Calculated properties

formula, case, functional, remark, result
gaseous Te(NMe2)2, name: bis(dimethylamido)tellurium, PBE0-D3(BJ)//ωB97X-D3(BJ), not checked against measurements, ionization energy without geometry relaxation 7.80 eV; adiabatic ionization energy (AIE) 6.94 eV; adiabatic electron affinity 0.53 eV; VDE of the anion 1.64 eV
"aqueous conversion of [Ga(OH)3(H2O)2] (trigonal bipyramidal, singlet) to [Ga(OH)3(H2O)] (tetrahedral, singlet)", stoichiometry completed with H₂O(l), ωB97M-V/SMD//B3LYP-D4 with no outer waters, not checked against measurements, ΔG⦵ at 25 °C -7.8 kJ/mol
reaction Ru(EtCp)(dmpd)* → Ru(cyclo[C(CHCH3)CHCHCHCH])(dmpd)* + H* on Ru(0001) precovered with 1.3 dmpd per nm², "1.59 nm² cell, dmpd: 2,4-dimethylpentadienyl", RPBE//rev-vdW-DF2, any barrier to entering the layer is left out, transition-state energy relative to the gas-phase reactant 2.04 eV
"In-Ga-Zn oxide (amorphous, 1:1:4 metal atomic ratio)", "O atom (bonded to 1 Ga and 2 Zn; to 1 Ga and 3 Zn without the defect; 3.21 Å from the defect) at an O vacancy holding one H (charge -1; as H on metal; the missing O was bonded to 4 Zn; nearest metals Zn at 1.9 Å, Zn at 2.1 Å, Zn at 2.1 Å, Zn at 2.8 Å and Zn at 3.0 Å)", r2SCAN, "not checked against measurements; a learned potential made the glass; it may ionize in a larger cell; metals trap two of the electrons, and in HSE06 such forms are almost never as stable as charge +1; without the cell's charged background, about 0.2 eV higher per unit of positive charge; with the core hole its sign may differ", initial-state oxygen 1s core-electron binding energy minus its mean value in the film without defects -0.65 eV; initial-state oxygen 1s core-electron binding energy minus that of the same atom without the defect -0.42 eV
[Al(H2P2O7)(H2O)5]+ (solvent: water), "octahedral, singlet, ligand bound by 1 phosphoryl O, protonated at phosphoryl O ×2; ligand, in any protonation state: pyrophosphate", B3LYP-D4/C-PCM with 12 explicit outer waters, -, mean coordination bond length ⟨Al–O(phosphoryl)⟩ 1.845 Å; mean Al–O(aqua) distance 1.916 Å; total number of HBs donated to the outer solvating waters 9; no. of H-bonds accepted from outer H₂O 4
gas-phase reaction HfCp2Me2 + H2O → HfCpMe2(OH) + CpH, -, transition-state theory on PBE0-D3(BJ), not checked against measurements; the barrier from the reactants' complex may be much higher, log10 k_eff (s⁻¹) per molecule at 100 Pa co-reactant pressure and 200 °C -6.5; log10 k_eff (s⁻¹) per molecule at 100 Pa co-reactant pressure and 300 °C -4.9; log10 k_eff (s⁻¹) per molecule at 100 Pa co-reactant pressure and 400 °C -3.7
amorphous HfO2 on amorphous Al2O3, Hf atom (bonded to 5 O at 2.02 to 2.34 Å and 1 Hf at 3.43 Å; 1.9 Å from the defect's centre; 2.2 Å into the amorphous HfO2 from the interface) at an O vacancy (charge 0; 3.1 Å into the amorphous HfO2 from the interface) in a stack, PBEsol ΔSCF on HSE06 geometries, atoms' shifts narrowly missed their lab check; one small model of the interface; the frozen core made Hf's shifts 21% too large in test molecules, "Hf 4f core-level shift (CLS) referenced to the same atom in the defect-free cell 0.12 eV; initial-state part of the defect-induced Hf 4f BE shift (same atom, with vs. without the defect) 0.53 eV; screening part of the defect-induced Hf 4f core-level shift (same atom, with vs. without the defect) -0.41 eV"
dissociation of adsorbed CH2NH2 into adsorbed CH2NH and H on the Hf/N-terminated HfN(100) surface, -, r²SCAN+rVV10//rev-vdW-DF2, "the same calculation in rev-vdW-DF2 missed its lab check; the program warned about an electronic state; the barrier may be too low, as DFT didn't follow the whole path", activation energy (E_a) relative to the adsorbed reactant state 1.16 eV